DFT results

When PbBa2 (Pnma, orthorhombic) is calculated with r²SCAN with spin–orbit coupling, the r2SCAN gap with the coupling is 0.16 eV.
When AlCm3S6 (Cmc21, orthorhombic) is calculated with r²SCAN, the mean Bader basin volume (Al) is 5.3 Å³, the mean Bader basin volume (Cm) is 19.7 Å³ and the mean Bader basin volume (S) is 29.3 Å³.